Formula, Space group, System, Functional, Result
La3CuSnS7, P63, "As substituting for S (site 3 of 3), 1 in 28", DFT (r2SCAN), lattice parameter a 10.35 Å; lattice parameter c 6.148 Å; mean distance between the dopant and the closest atom 2.316 Å; ΔV/V (per-atom volumes) 0.534 %
TaW3S7Te, P3m1, "substitutional Cl impurity at the S site (Cl_S) (site 3 of 7), 1 out of 28", r2SCAN+D3(BJ), lattice parameter a 3.251 Å; lattice parameter c 25.05 Å; average nearest-neighbor distance at the 3-coordinate dopant site 2.506 Å; ΔV/V (per-atom volumes) -0.155 %
magnesium acetylide, P42/mnm, "substitutional Se impurity at the C site (Se_C), 1 out of 32", hybrid DFT (HSE06), lattice parameter a 3.999 Å; lattice parameter c 4.925 Å; mean distance between the dopant and the closest atom 1.768 Å; ΔV/V (per-atom volumes) 3.078 %
AgCu3Al12, Fmmm, "substitutional Fe impurity at the Cu site (Fe_Cu) (next to 4 Ag and 8 Al), 1 out of 6", DFT (r2SCAN), lattice parameter a 5.566 Å; b-axis lattice constant 5.565 Å; lattice parameter c 30.70 Å; average nearest-neighbor distance at the 12-coordinate dopant site 2.686 Å; ΔV/V (per-atom volumes) -1.030 %
dihafnium nitride, Pnnm, -, DFT (r2SCAN), lattice parameter a 5.183 Å; b-axis lattice constant 5.492 Å; lattice parameter c 3.229 Å
RaMn2O3, C2/m, "Fe substituting for Mn, 1 in 12", DFT (r2SCAN), lattice parameter a 5.698 Å; b-axis lattice constant 10.83 Å; lattice parameter c 3.675 Å; average nearest-neighbor distance at the 5-coordinate dopant site 2.120 Å; ΔV/V (per-atom volumes) -0.376 %
Sn3Si4Ge7, Imm2, -, DFT (r2SCAN), lattice parameter a 4.086 Å; b-axis lattice constant 4.086 Å; lattice parameter c 40.70 Å
Fe11Si5, Pm-3m, "substitutional Ge impurity at the Si site (Ge_Si) (site 2 of 3), 1 out of 10", DFT (PBEsol), lattice parameter a 5.515 Å; average nearest-neighbor distance at the 8-coordinate dopant site 2.438 Å; ΔV/V (per-atom volumes) 0.697 %
Cu2InSeS2, Cc, "substitutional As impurity at the Se site (As_Se), 1 out of 6", DFT (r2SCAN), lattice parameter a 6.781 Å; b-axis lattice constant 11.68 Å; lattice parameter c 6.743 Å; average nearest-neighbor distance at the 4-coordinate dopant site 2.423 Å; ΔV/V (per-atom volumes) -0.141 %
Sc5Sb3S, P-31m, "substitutional N impurity at the S site (N_S), 1 out of 6", DFT (r2SCAN), lattice parameter a 8.417 Å; lattice parameter c 6.203 Å; average nearest-neighbor distance at the 6-coordinate dopant site 2.309 Å; ΔV/V (per-atom volumes) -0.697 %
Hf2GeSiO8, C2, "substitutional La impurity at the Hf site (La_Hf) (site 1 of 2), 1 out of 4", DFT (r2SCAN), lattice parameter a 6.881 Å; b-axis lattice constant 10.80 Å; lattice parameter c 4.874 Å; average nearest-neighbor distance at the 8-coordinate dopant site 2.423 Å; ΔV/V (per-atom volumes) 6.495 %
Cu4In3GaO8, P2/m, "N substituting for O (site 3 of 4), 1 in 16", DFT (r2SCAN), lattice parameter a 5.582 Å; b-axis lattice constant 3.225 Å; lattice parameter c 11.54 Å; mean distance between the dopant and the closest atom 1.787 Å; ΔV/V (per-atom volumes) 0.229 %
Zr2Pt2Ga, C2/c, -, DFT (r2SCAN), lattice parameter a 9.386 Å; b-axis lattice constant 5.656 Å; lattice parameter c 7.112 Å; mass density 11.88 g/cm^3; average nearest-neighbor distance 2.673 Å; β angle of the conventional unit cell 107.9 deg
Cd3Zn5S4Se4, P3m1, "substitutional P impurity at the Se site (P_Se) (site 1 of 4), 1 out of 12", DFT (r2SCAN), lattice parameter a 3.998 Å; lattice parameter c 26.71 Å; average nearest-neighbor distance at the 4-coordinate dopant site 2.320 Å; ΔV/V (per-atom volumes) -0.583 %
MgAgAs-type ErPtSb, -, -, DFT (PBEsol), lattice parameter a 6.521 Å
Li9NS3, Pm-3m, "Cd substituting for Li (8-fold site), 1 in 36", DFT (r2SCAN), lattice parameter a 5.545 Å; mean distance between the dopant and the closest atom 2.264 Å; ΔV/V (per-atom volumes) 3.377 %
monoclinic As2Se3, P21/c, "Ga substituting for As (site 1 of 2), 1 in 16", r2SCAN+D3(BJ), lattice parameter a 4.293 Å; b-axis lattice constant 10.08 Å; lattice parameter c 12.94 Å; average nearest-neighbor distance at the 3-coordinate dopant site 2.391 Å; ΔV/V (per-atom volumes) 0.655 %
SrYAuSe3, Cmcm, "P substituting for Se (6-fold site), 1 in 18", DFT (r2SCAN), lattice parameter a 4.160 Å; b-axis lattice constant 13.84 Å; lattice parameter c 10.64 Å; average nearest-neighbor distance at the 6-coordinate dopant site 2.772 Å; ΔV/V (per-atom volumes) -0.077 %
calcium silicon nitride, I-42d, -, hybrid DFT (HSE06), lattice parameter a 5.219 Å; lattice parameter c 7.034 Å; mass density 3.334 g/cm^3; average nearest-neighbor distance 1.918 Å; minimum interatomic distance 1.749 Å
Mg2Fe3Sn, R-3m, "substitutional Pb impurity at the Mg site (Pb_Mg), 1 out of 8", DFT (PBEsol), lattice parameter a 5.053 Å; lattice parameter c 12.70 Å; average nearest-neighbor distance at the 16-coordinate dopant site 3.056 Å; ΔV/V (per-atom volumes) 1.047 %